First-principles data

the aqueous cleavage of the Sn-O bond of Sn(OH)-OSnOH (a cluster model of SnO) by water, 3 further explicit waters, in pure water, hydrolysis; ωB97M-V/C-PCM//B3LYP-D4 (remark: this method missed its lab check; rough, as its top isn't a saddle; the metal has fewer neighbors than in many solids, so may react far more easily than its film; the metal may hold too few waters; ωB97M-V's barriers on metals are below measured ones; forms with a further bridge, which can be much lower, were left out); Δ‡G at 25 °C (greatest increase from the reactants or any preceding local minimum): 20.9 kJ/mol; common logarithm of the transition-state theory (TST) rate per bond per second in pure water at 25 °C: 9.1
Si-N cleavage by F⁻(aq) + NH4⁺(aq) in Si(OH)2F-NHSiH3 (SiN cluster model), 3 additional explicit water molecules, 1 M preassociated etchant, associative pathway; ωB97M-V/C-PCM//B3LYP-D4 (remark: this method missed its lab check; ωB97M-V's Si-N barriers are far below those from measured etch rates); Δ‡G at 25 °C (greatest increase from the reactants or any preceding local minimum): 26.4 kJ/mol; log10 of the per-bond transition state theory rate in s⁻¹ at 25 °C with 1 M preformed etchant complex: 8.2
Si-Si bond cleavage in SiF3-SiH(SiH3)2 (a cluster model of silicon) by F⁻ in aqueous solution, 1 M etchant, 3 more waters treated explicitly, associative channel, distinct from the lowest-lying path found; ωB97M-V/C-PCM//B3LYP-D4 (remark: this method missed its lab check; rough, as a constrained structure stands in for a saddle); Δ‡G at 25 °C (greatest increase from the reactants or any preceding local minimum): 54.8 kJ/mol
HF2⁻-induced Si–C bond scission in Si(CH3)(OH)2–CH3 (low-k OSG cluster model) in aqueous solution, associative pathway, 3 additional explicit waters, etchant concentration 1 mol/L; LC-ωPBE-D3(BJ)/SMD//B3LYP-D4 (remark: this method missed its lab check); Δ‡G at 25 °C (greatest increase from the reactants or any preceding local minimum): 166.8 kJ/mol; log10 of the Eyring rate constant per bond (s⁻¹) at 25 °C and 1 M etchant: -16.4
Si–O bond scission in Si(OH)3-OSi(OH)2F, a molecular model of SiO2, via acidic hydrolysis with H3O⁺ in water, associative pathway, 3 additional explicit waters, etchant concentration 1 mol/L; LC-ωPBE-D3(BJ)/SMD//B3LYP-D4 (remark: this method missed its lab check; a structure keeps a stray imaginary mode; probably too high, as the hydronium must stay beside the bond); Δ‡G at 25 °C (greatest increase from the reactants or any preceding local minimum): 89.9 kJ/mol; log10 of the Eyring rate constant per bond (s⁻¹) at 25 °C and 1 M etchant: -3.0
the aqueous cleavage of the Mo-N bond of MoO2(OH)-NHMoO2OH (a cluster model of the oxidised surface of a nitride of Mo) by acid hydrolysis with H3O⁺, 3 further explicit waters, etchant at 1 mol/L, hydrolysis; r²SCAN-D4/SMD//B3LYP-D4 (remark: this method missed its lab check; the metal has fewer neighbors than in many solids, so may react far more easily than its film; the metal may hold too few waters; ωB97M-V's barriers on metals are below measured ones; forms with a further bridge, which can be much lower, were left out); Δ‡G at 25 °C (greatest increase from the reactants or any preceding local minimum): 30.4 kJ/mol; log10 of the Eyring rate constant per bond (s⁻¹) at 25 °C and 1 M etchant: 7.5
the aqueous cleavage of the Si-O bond of Si(OSiH3)3-OH (a cluster model of SiO2) by water (helped by NH3), 3 further explicit waters, etchant at 1 mol/L, associative path; r²SCAN-D4/SMD//B3LYP-D4 (remark: this method missed its lab check); Δ‡G at 25 °C (greatest increase from the reactants or any preceding local minimum): 57.7 kJ/mol; log10 of the Eyring rate constant per bond (s⁻¹) at 25 °C and 1 M etchant: 2.7
the aqueous cleavage of the Si-N bond of Si(NH2)3-NH2 (a cluster model of silicon nitride) by water, no further explicit waters, etchant at 1 mol/L, an alternative to the lowest path found, associative path; PBE0-D3(BJ)/SMD//B3LYP-D4 (remark: this method missed its lab check; ωB97M-V's Si-N barriers are far below those from measured etch rates); Δ‡G at 25 °C (greatest increase from the reactants or any preceding local minimum): 97.7 kJ/mol
the aqueous cleavage of the Ge-O bond of Ge(OGeH3)(OH)2-OGeH3 (a cluster model of GeO2) by HF2⁻, 3 further explicit waters, etchant at 1 mol/L, associative path; r²SCAN-D4/SMD//B3LYP-D4 (remark: this method missed its lab check); Δ‡G at 25 °C (greatest increase from the reactants or any preceding local minimum): 25.4 kJ/mol; log10 of the Eyring rate constant per bond (s⁻¹) at 25 °C and 1 M etchant: 8.3
aqueous-phase Si–Cl cleavage through HF attack on a Si(SiH3)3–Cl cluster representing silicon after halogen etching, associative pathway, 4 additional explicit waters, etchant concentration 1 mol/L; LC-ωPBE-D3(BJ)/SMD//B3LYP-D4 (remark: this method missed its lab check); Δ‡G at 25 °C (greatest increase from the reactants or any preceding local minimum): 46.6 kJ/mol; log10 of the Eyring rate constant per bond (s⁻¹) at 25 °C and 1 M etchant: 4.6
combined attack of HF and H3O⁺ in water that cleaves the Zr–N bond of the oxidized zirconium nitride surface model ZrF3-NH2, 3 additional explicit water molecules, 1 M preassociated etchant, incoming ligand binds to the metal first; ωB97M-V/C-PCM//B3LYP-D4 (remark: this method missed its lab check; the metal has fewer neighbors than in many solids, so may react far more easily than its film; the metal may hold too few waters; ωB97M-V's barriers on metals are below measured ones); Δ‡G at 25 °C (greatest increase from the reactants or any preceding local minimum): 67.5 kJ/mol; log10 of the per-bond transition state theory rate in s⁻¹ at 25 °C with 1 M preformed etchant complex: 1.0
the aqueous cleavage of the Si-Si bond of SiH(SiH3)(OH)-SiH3 (a cluster model of silicon) by HF2⁻ with NH4⁺, 3 further explicit waters, etchant at 1 mol/L, its parts already together, an alternative to the lowest path found, associative path; ωB97M-V/SMD//B3LYP-D4 (remark: this method missed its lab check); Δ‡G at 25 °C (greatest increase from the reactants or any preceding local minimum): 77.7 kJ/mol